Calculations on Nb3V3Pt2(10-10) in R32, #155 (4.0 Å thick film) with GGA-PBEsol yield a work function of 4.01 eV.